DFT results

## ordered In$_{0.5}$Ga$_{0.5}$S, two-dimensional crystal
r2SCAN+D3(BJ) results
remark: doubtful: it includes the strain energy of another functional's geometry
energy of formation: -0.71 eV/atom

## orthorhombic ordered In$_{0.5}$Al$_{0.25}$Ga$_{0.25}$As$_{0.25}$Sb$_{0.75}$ (Pmm2), 1 + 1 superlattice
DFT (PBEsol) results
remark: doubtful: it includes the strain energy of another functional's geometry
energy of formation: -0.13 eV/atom

## Sc2AlGaN4 (P3m1), 1 + 1 superlattice
PET-OMAD-S (machine-learned potential) results
energy of formation: -1.34 eV/atom

## rhombohedral ordered Sn$_{0.25}$Ge$_{0.75}$Te$_{0.5}$Se$_{0.5}$ (R3m), 2 + 2 superlattice
PET-OMat-S (machine-learned potential) results
energy of formation: -0.20 eV/atom

## cubic titanium platinum silicide TiPtSi (F$\bar{4}$3m)
PET-OMAD-S+D3(BJ) (machine-learned potential) results
energy of formation: -0.96 eV/atom

## monoclinic titanium tantalum vanadium carbide TiTa$_{2}$VC$_{2}$ (Pm)
DFT (r2SCAN) results
energy of formation: -0.68 eV/atom

## hexagonal WSeTe (P$\bar{6}$m2)
PBE+D3(BJ) results
energy of formation: -0.28 eV/atom

## orthorhombic MnCrN$_{2}$F$_{2}$ (Cmm2), 2 + 2 superlattice
DFT (PBEsol) results
energy of formation: -0.98 eV/atom

## HfSTe, two-dimensional crystal
MS2 results
remark: doubtful: it includes the strain energy of another functional's geometry
energy of formation: -1.24 eV/atom

## cubic K$_{2}$SeBr$_{6}$ (potassium hexabromoselenate) (Fm$\bar{3}$m)
DFT (r2SCAN) results
energy of formation: -1.13 eV/atom

## trigonal ordered SnS$_{1.5}$Se$_{0.5}$ (P3m1)
PET-MAD-S 1.6+D3(BJ) (machine-learned potential) results
energy of formation: -0.55 eV/atom

## trigonal HfTiMo$_{2}$CN$_{3}$ (P3m1), 2 + 2 superlattice
DFT (r2SCAN) results
remark: doubtful: it includes the strain energy of another functional's geometry
energy of formation: -0.81 eV/atom

## hexagonal lanthanum yttrium germanide LaYGe$_{4}$ (P6/mmm), 2 + 2 superlattice
PET-OMat-S (machine-learned potential) results
energy of formation: -0.58 eV/atom

## ZrTaN2 (C2/m)
AM05 results
energy of formation: -1.72 eV/atom

## cubic Pd-Ag-Sn compound Pd$_{2}$AgSn (Fm$\bar{3}$m)
DFT (PBE) results
remark: doubtful: it includes the strain energy of another functional's geometry
energy of formation: -0.35 eV/atom

## monoclinic ordered Hf$_{0.25}$Zr$_{0.25}$Ti$_{0.5}$N (P2/m), 2 + 2 superlattice
DFT (r2SCAN) results
energy of formation: -1.95 eV/atom

## tetragonal sodium silver indium selenide NaAgIn$_{2}$Se$_{4}$ (I$\bar{4}$), 1 + 1 superlattice
PET-OMat-S+D3(BJ) (machine-learned potential) results
energy of formation: -0.56 eV/atom

## monoclinic WMoTa2CN (Pm), (1,1) superlattice
DFT (PBEsol) results
energy of formation: -0.52 eV/atom

## rhombohedral Ta-Mo-W compound TaMoW$_{6}$ (R$\bar{3}$m), 1 + 1 superlattice
revTPSS results
remark: doubtful: it includes the strain energy of another functional's geometry
energy of formation: -0.06 eV/atom

## tetragonal lithium silver bismuth antimonide Li$_{4}$Ag$_{2}$BiSb (P$\bar{4}$m2), 2 + 2 superlattice
DFT (PBEsol) results
energy of formation: -0.42 eV/atom

## rhombohedral TlAlSeTe (R3m)
TPSS results
remark: doubtful: it includes the strain energy of another functional's geometry
energy of formation: -0.28 eV/atom

## BaAuBi (P63/mmc)
DFT (PBE) results
energy of formation: -0.82 eV/atom

## rutile vanadium dioxide (P4$_{2}$/mnm)
DFT-LDA results
remark: doubtful: it includes the strain energy of another functional's geometry
energy of formation: -2.74 eV/atom
experiment: formation enthalpy = -713 kJ/mol (tetragonal)

## K2SeBr3Cl3 (R3m), 1 + 1 superlattice
DFT (PBE) results
energy of formation: -1.05 eV/atom

## AlGaNP (Pm), 1 + 1 superlattice
DFT (PBEsol) results
remark: doubtful: it includes the strain energy of another functional's geometry
energy of formation: -0.47 eV/atom

## triclinic ordered Zr$_{0.5}$Ti$_{0.5}$Cl$_{4}$ (P$\bar{1}$), 2 + 2 superlattice
PBE+D3(BJ) results
energy of formation: -1.81 eV/atom